Computed values

Task: estimate the DFT (LDA) result for polar Pca2₁ HfO2 containing Gd on 6.25% of cation sites together with compensating O-site vacancies on 1.56% of O sites (uniform switching with polar-spacer interchange, (001) film, ε_biax = -1%, one quasirandom Hf30Gd2O63 cell) (remark: not checked against measurements).
Answer: ΔEsw (switching barrier) 61.3 meV per formula unit, ΔE(reversed − initial), same dopant site occupancy 23.3 meV per formula unit and half of the polarisation reversal 2P_s along the c-axis 53.6 μC/cm²